Computed values

| Formula | Space group | Theory | G_H [GPa] | VRH Young's modulus [GPa] | C11 [GPa] | C12 [GPa] | C13 [GPa] | C33 [GPa] |
|---|---|---|---|---|---|---|---|---|
| ordered HgS0.75Se0.25 | #156 | Stillinger-Weber (force field) | 22.69 | 60.86 | 96.07 | 50.38 | 45.44 | 100.3 |